First-principles data

| crystal | symmetry | system | functional | remark | result |
|---|---|---|---|---|---|
| HfS2 | - | sheet, +2% uniaxial strain along a shortest lattice vector, other dimensions held | GGA-PBE | - | conduction band minimum below the vacuum level 5.04 eV |
| SiO2 | Cmcm | -0.5% biaxial strain in the (100) plane | GGA-PBEsol | - | elastic strain energy 0.112 meV atom⁻¹; mean biaxial stress (tension positive) -0.270 GPa |
| ordered Zr<sub>0.2</sub>Ti<sub>0.8</sub>N | I4/m, tetragonal | +1% biaxial strain in the (001) plane | r²SCAN | - | DOS within ~0.2 eV of E<sub>F</sub> 0.430 states/eV per atom; elastic strain energy 3.786 meV atom⁻¹; mean biaxial stress (tension positive) 6.069 GPa |
| Fe<sub>2</sub>AlO<sub>4</sub> spinel | Fd-3m, cubic | +2.4% shear strain between [001] and [110] | GGA-PBEsol | doubtful: the average over energy may be far from the value at the Fermi level itself, and can even change the other way | spin polarization ratio near the Fermi energy -71.39 % |
| SrPdO2 | P4/mmm | - | GGA-PBE | - | cell volume per atom 14.8 A^3/atom |
| WMoGeSi3 | P4mm | +2% biaxial strain in the (001) plane, other dimensions held | GGA-PBE | - | DOS within ~0.2 eV of E<sub>F</sub> 0.115 states/eV per atom |
| AlBBi<sub>2</sub> | R3m, rhombohedral | at 3 GPa | GGA-PBEsol | - | DOS within ~0.2 eV of E<sub>F</sub> 0.151 states/eV per atom; avg. Fermi velocity v<sub>F</sub> 4.525 10⁵ m/s |
| rutile SnO<sub>2</sub> | P4<sub>2</sub>/mnm, tetragonal | +2% biaxial strain in the (001) plane, other dimensions held | GGA-PBEsol | - | elastic strain energy 10.68 meV atom⁻¹; mean biaxial stress (tension positive) 6.984 GPa |